DFT results

We ran r²SCAN on Ba2ZnZrS5 in No. 36 and found that its E_form is -1.9 eV atom⁻¹.
We ran r²SCAN on Al2Si in No. 11 and found that its average volume per atom is 18 A^3/atom.
When CuNiCoFeO4 in No. 61 is calculated with r²SCAN+U, the net spin moment is 0.0 Bohr magnetons per atom.
When Mn7FeCo16Si8 in Fm-3m is calculated with r²SCAN, the net spin moment is 1.3 Bohr magnetons per atom.
We ran r²SCAN+U on SrAcFeTaO6 in No. 7 and found that its G-modulus is 57 GPa and its tensile modulus is 151 GPa.
We ran PBEsol+DMFT at 600 K with a fixed double counting on La2VN3 in No. 71 (double counting: fixed, bands: pbesol, kelvin: 600) and found that its magnetic-ion character at the poorer band edge in DMFT, set to 0 if gapless or if a wide band determines the gap is 0.00 %.
We ran r²SCANh on sanmartinite (ZnWO4) and found that its calculated band-gap energy is 4.2 eV.
When ScGa2CrSe6 in No. 8 is calculated with r²SCAN+rVV10, the average volume per atom is 24 A^3/atom.
When ScGa3O3 in No. 12 is calculated with r²SCAN, the net spin moment is 0.0 Bohr magnetons per atom.
We ran HSE06 on CdAlSiAs3 in No. 122 and found that its calculated band-gap energy is 1.7 eV.
We ran r²SCAN on ordered Mg0.6Cd0.4O in No. 129 and found that its ρ is 5.68 g/cm3, its formation energy with respect to competing phases is 65 meV/atom, its cohesion energy is 4.37 eV atom⁻¹ and its DOS at the Fermi level is 0.01 per eV per atom.
When Ca2Mg2Cd2NiO7 in No. 166 is calculated with r²SCAN, the average volume per atom is 12 A^3/atom.
We ran r²SCAN on Co6BeSi12 in No. 8 and found that its average volume per atom is 12 A^3/atom.
When Ba2ThZr4N8 in R-3m is calculated with r²SCAN, the average volume per atom is 15 A^3/atom.
When the (110) Mn2Pd2Al surface in No. 139 is calculated with r²SCAN, the WF is 4.6 eV.
We ran r²SCAN+U on Ti2RuO6 in No. 31 and found that its largest atomic magnetic moment is 0.91 μ_B and its μ_0M is 0.00 T.
When ordered SnTe0.25S0.75 in No. 221 is calculated with r²SCAN+rVV10, the E_form is -0.3 eV atom⁻¹.
We ran r²SCAN+rVV10 on IrSe2 in No. 164 (no spin) and found that its E_form is -0.3 eV atom⁻¹.
We ran r²SCAN on Fe4Be21B3 in No. 166 and found that its average volume per atom is 8 A^3/atom.
When LaThC in P4/nmm is calculated with r²SCAN+rVV10, the ρ is 8.36 g/cm3 and the cohesion energy is 6.37 eV atom⁻¹.
We ran r²SCAN+rVV10 on ScPdAs in No. 62 and found that its calculated band-gap energy is 0.0 eV.
When HfTa2W4 in No. 12 is calculated with r²SCAN, the ρ is 17.77 g/cm3, the formation energy with respect to competing phases is 143 meV/atom, the cohesion energy is 7.72 eV atom⁻¹ and the DOS at the Fermi level is 0.85 per eV per atom.
We ran r²SCAN on Ba2TaO5 in No. 4 (remark: the magnetic order is undecided) and found that its largest atomic magnetic moment is 0.33 μ_B, its μ_0M is 0.02 T and its lowest energy among non-FM spin configurations, referenced to FM is 0.0 meV per magnetic atom.
We ran HSE06 on PtWO4 in No. 63 (no spin) and found that its average volume per atom is 17 A^3/atom.
We ran r²SCAN on EuTiCr3As5 in No. 186 and found that its average volume per atom is 19 A^3/atom.
When the (111) Mn2ZnGa surface in No. 139 is calculated with r²SCAN, the γ_surf is 1.5 J/m^2.
When Ag3VO4 in No. 148 is calculated with r²SCAN, the calculated band-gap energy is 1.0 eV.
We ran r²SCAN on Cs3K2GeO3(NH)(NH2) in No. 7 and found that its calculated smallest direct band-gap energy E_g,dir is 1.86 eV.
We ran r²SCAN on AgSc(TeO3)2 in P-3m1 and found that its E_form is -1.6 eV atom⁻¹.
We ran r²SCAN+rVV10 on BaLaNbO5 in P4/nmm and found that its net spin moment is 0.0 Bohr magnetons per atom.
When CoNi3 in No. 194 is calculated with PBEsol, the G-modulus is 90 GPa and the tensile modulus is 239 GPa.
When Y2CoNi9 in No. 51 is calculated with r²SCAN, the bulk modulus is 161 GPa.